Calculated properties

a near-interface oxygen interstitial in a-HfO2/ML-WSe2 (0.2 Å into the monolayer WSe2 from interface 1, bonded to 1 Hf + 1 Se at charge 0, bonded to 3 Hf at charge -2) was studied in r2SCAN+rVV10 (remark: one site in one model; the defect moves or rebonds away from this site; its depth differs with its charge; the same calculation in HSE06 missed its lab check), where its effective U for charge state -1 equals -2.47 eV. The reaction O-Ni(acac)* + H2O + H2O → O-Ni(OH)* + Hacac + H2O (co-reactant's ligand exchange; following O-H* + Ni(acac)2 → O-Ni(acac)* + Hacac; the grafted Ni is bonded to one O and one OH of the surface) on hydroxylated α-cristobalite SiO2(101) with 4.9 single silanols per nm² (1.63 nm² surface cell) was studied in rev-vdW-DF2//r2SCAN+rVV10 (remark: not checked against measurements), where its E_coads of both molecules before reaction, negative = bound equals -1.35 eV, its energy of reaction between isolated reactants and isolated products equals 0.90 eV, its pre-desorption reaction energy, from separated reactants to adsorbed products equals -0.67 eV and its overall ΔE for desorbing the two volatile by-products equals 1.56 eV. N_O–V_Y in cubic Y2O3 [Ia-3] (charge state +1, C1 symmetry) was studied in DFT-r2SCAN (remark: the defect has a further local mode, which wasn't calculated), where its ⟨d(N–O)⟩ over 2 O neighbors of the defect N equals 1.371 Å and its net spin magnetic moment equals 1 μB. Br on O's site in MgAl2O4 spinel [Fd-3m] was studied in DFT-HSE06 (remark: this charge state isn't settled), where its shortest Br–O bond length, q = +3 equals 2.47 Å and its Br off-site displacement, q = +3 equals 0.82 Å. Si_C–F_i in 4H-SiC (C k-site, spin moment 1 μB at q = +2, 0 μB at q = +1, not the ground-state structure at q = +1 but a metastable one) was studied in HISS (remark: one charge is never the lowest (negative U); such values missed their lab check), where its relaxation energy in charge state +2, from the equilibrium geometry of charge state +1 equals 0.68 eV, its Huang–Rhys factor for lattice relaxation after the charge-state change +1 → +2, evaluated in charge state +2 equals 16, its 1D effective phonon energy ħΩ, charge +2, +2/+1 CCD equals 38 meV, its relaxation energy in charge state +1, from the equilibrium geometry of charge state +2 equals 0.90 eV, its Huang–Rhys factor for lattice relaxation after the charge-state change +2 → +1, evaluated in charge state +1 equals 17 and its 1D effective phonon energy ħΩ, charge +1, +2/+1 CCD equals 48 meV. Within HISS, an O interstitial near the HfO2/GaN(0001) interface (3.3 Å into the GaN from interface 1, the Ga face, (0001), of GaN against HfO2, bonded to 4 Ga at charge +2, bonded to 2 Ga + 1 N at charge 0) (remark: one site in one model; shallow levels aren't counted; includes a wider rearrangement of the stack; the defect moves or rebonds away from this site) is found to have a stable defect charge at E_F − E_V = 0, with E_V that of GaN of 2 e and a q (E_F at GaN CBM) of 0.00 e. Within ωB97M-V/SMD//B3LYP-D4, the aqueous oxidation of the Ge-Si bond of Ge(OH)2F-SiH3 (a cluster model of SiGe) by peracetic acid (3 further explicit waters, etchant at 1 mol/L, multistep oxidation) (remark: this method missed its lab check; ωB97M-V's barriers for Ge and SiGe are far above those from measured etch rates) is found to have a gas-phase electronic term ΔE‡_gas of the Gibbs energy of activation at 25 °C of -28.5 kJ/mol, an implicit-solvent correction to the activation free energy at 25 °C of 26.5 kJ/mol, a contribution of the zero-point energy change to the free energy of activation at 25 °C of 9.1 kJ/mol and a thermal contribution to the activation enthalpy (excluding zero-point energy) at 25 °C of -5.5 kJ/mol. Within PBEsol ΔSCF on r2SCAN+rVV10 geometries, a surface Ni atom (bonded to 5 Si, and to F of the adsorbate; 0.3 Å above the adsorbate-free surface's top heavy atom) beside intact adsorbed TaF5 on bare (010) surface of NiSi (space group Pnma, b < a and b < c) (surface coverage 0.89 nm⁻²) (remark: its lab check passed, but had no case like this; the thin slab distorts; the surface is metastable, as it has a lower form; partly dissociated, with a bond stretched by over 18%; its calibration, in a metal, may not carry over; at best metastable, as a reacted form is lower) is found to have a binding energy of the Ni 2p3/2 photoemission line (zero at the Fermi level, calibrated using one measured line) of 852.69 eV. Hf_Al–Hf_Al in corundum (Al2O3) (charge +1, spin 1/2, about D3 symmetry) was studied in r2SCAN on HSE06 geometries, where its integrated spin density summed over all Al sites equals 0.02 electrons, its integrated spin density summed over all Hf sites equals 0.67 electrons and its integrated spin density summed over all O sites equals 0.31 electrons. One impact of a neutral 25 eV Ar atom on Si(100)-(2×1)-H (one per dimer atom) with 6.8 F per nm² in place of H (incident along the surface normal, aim point 0.1 Å from the topmost Si, trajectory 0.59 Å from F (1.5 Å above the top) and 0.10 Å from a top Si, T = 0 K, at peak force on the projectile) was studied in PBEsol on r2SCAN geometries (remark: not checked against measurements; one trajectory, not a mean), where its system potential energy measured from that of the unperturbed target and the free projectile equals 8.11 eV. TiF4 adsorbed on bare monoclinic HfO2(-111) (coverage 0.76 per nm², intact) was studied in r2SCAN+rVV10 (remark: not checked against measurements), where its adsorption energy, defined as E(adsorbate/surface) − E(surface) − E(free adsorbate) equals -3.11 eV. Ba- and Nb-codoped o-Hf0.5Zr0.5O2 (Pca2₁), Ba at 6.25% and Nb at 12.5% of the cation sublattice (zero external stress, random alloy modelled by one Hf13Zr13Nb4Ba2O64 SQS) was studied in DFT (LDA) (remark: not checked against measurements), where its calculated band gap E_g (counting any defect levels) equals 2.46 eV.